Calculated properties

bare TiN(100), N atom (bonded to 2 C and Ta; N-C 1.44 Å, N-Ta 2.06 Å) of intact adsorbed Ta(NMe2)5, coverage 0.86 per nm² | r2SCAN on r2SCAN+rVV10 geometries | Bader charge of N (ground state): -1.24 e
bare, unpassivated (101) surface of the anatase polymorph of TiO$_{2}$, N atom (in C2H6N; bonded to 2 C, and to Ti of the surface) of the adsorbed product of the step SiMe3(NMe2) → SiMe3* + NMe2*, areal coverage of 0.86 per square nanometer | r2SCAN on r2SCAN+rVV10 geometries (remark: the product may have lower forms) | Bader charge of N (ground state): -1.19 e | Bader charge of N (with the core hole, counting its charge): -1.17 e | adsorbate's gain of Bader electrons with the core hole (which overstates the charge transfer): 0.45
AlN(10$\bar{1}$0) slab with each top Al terminated by a single OH and each top N by a single H, surface N atom (bonded to 4 Al; 2.6 Å below the surface's top heavy atom; one of 6 alike) | r2SCAN on r2SCAN+rVV10 geometries (remark: the surface is metastable, as it has a lower form) | Bader charge of N (ground state): -2.40 e | Bader charge of N (with the core hole, counting its charge): -1.76 e
cubic nickel monoaluminide (Pm$\bar{3}$m, no. 221), migration of the nitrogen interstitial, highest-energy TS for 3D migration, N coordination: 2 Al + 2 Ni | r²SCAN | Bader charge of N: -1.85 e | Bader volume of N: 11.1 Å³
hydroxylated (001) face of monoclinic-phase HfO$_{2}$ bearing 7.6 bridging OH groups per square nanometer, N atom (in C6H18N3Sn; bonded to 2 C and Sn, and to Hf of the surface) of the adsorbed product of the step O-H* + Sn(NMe2)4 → O-Sn(NMe2)3* + HNMe2, areal coverage of 0.95 per square nanometer | r2SCAN on r2SCAN+rVV10 geometries (remark: the product may have lower forms) | Bader charge of N (ground state): -1.25 e | Bader charge of N (with the core hole, counting its charge): -1.19 e | adsorbate's gain of Bader electrons with the core hole (which overstates the charge transfer): 0.21
a-Al$_{2}$O$_{3}$ (7.2 F/nm²), N atom (bonded to 3 H, and to Al of the surface) of intact adsorbed NH3, areal coverage of 0.90 per square nanometer | r2SCAN on r2SCAN+rVV10 geometries (remark: one small patch, and a learned potential made the glass; the surface is metastable, as it has a lower form; a bond of the surface opens) | Bader charge of N (ground state): -1.37 e | Bader charge of N (with the core hole, counting its charge): -1.43 e | adsorbate's gain of Bader electrons with the core hole (which overstates the charge transfer): 0.12
beta-silicon nitride (P6$_{3}$/m, no. 176), antimony replacing silicon, q = -1 | r²SCAN | Bader charge of N (mean over 3 atoms 1.8 Å from the defect's centre): -2.09 e | Bader charge of N (one atom 2.6 Å from the defect's centre): -2.21 e | Bader charge of N (one atom 2.9 Å from the defect's centre): -2.30 e | Bader charge of Si (mean over 4 atoms 2.9 Å from the defect's centre): 3.08 e | Bader charge of Si (mean over 2 atoms 3.0 Å from the defect's centre): 3.08 e | Bader charge of N (one atom 3.6 Å from the defect's centre): -2.31 e
Ru(0001) surface with a 1/4 ML p(2×2) oxygen adlayer in hcp hollow sites, N atom (in N2; bonded to N, and to Ru of the surface) of reacted N2O (split into N2 (on Ru) and O (on Ru)), areal coverage of 0.99 per square nanometer | r2SCAN on r2SCAN+rVV10 geometries (remark: other products may be lower) | Bader charge of N (ground state): -0.49 e | Bader charge of N (with the core hole, counting its charge): -0.78 e | adsorbate's gain of Bader electrons with the core hole (which overstates the charge transfer): 0.92